Computed values

[PBEsol ΔSCF on r²SCAN+rVV10 geometries] α-cristobalite SiO2(101) slab with single (Q3) silanols at a coverage of 4.9 nm⁻², C atom (in C5H7HfO2; bonded to H, 2 C and Hf; one of 5 alike) of the adsorbed product of the step O-Hf(C5H5)(NMe2)(OH)* + H2O → O-Hf(C5H5)(OH)2* + HNMe2 (earlier: HfCp(NMe2)3 binds at O-H and loses NMe2 as HNMe2, then H2O replaces the grafted group's NMe2 with OH, releasing HNMe2), coverage 0.61 × 10¹⁴ cm⁻² (remark: its lab check passed, but had no case like this; the product may have lower forms): C 1s core-level binding energy (CLBE, from the surface's pre-adsorption vacuum level, aligned to one measured peak) = 290.54 eV